formula; symmetry; functional; remark; excess enthalpy over a mechanical mixture of P63/mmc BaNiO3 and P63/mmc BaPdO3 [meV per atom]
trigonal Ba2NiPdO6; P-3m1, No. 164; DFT (r2SCAN); doubtful: the cell and its end members may not have kept one structure; 2.664